Simulation summary

Formula	Case	Functional	Remark	Hf 4f7/2 XPS peak position on a binding-energy scale zeroed at the adsorbate-free surface's vacuum level and calibrated with one measured line [eV]
aminated m-HfO₂(001) with 3.8 bridging NH₂/nm² and 3.8 bridging OH/nm²	surface Hf atom (bonded to 6 O, and to O of the adsorbate; 1.6 Å below the adsorbate-free surface's top heavy atom) beside reacted acetylacetone (enol) (split into C5H7O2 (on Hf) and H (on N)), adsorbate coverage of 0.95 per nm²	HSE06 ΔSCF on r2SCAN+rVV10 geometries	its lab check passed, but had no case like this; the surface is metastable, as it has a lower form; its calibration, in a metal, may not carry over; other products may be lower; less sure for a transition metal in a compound	20.86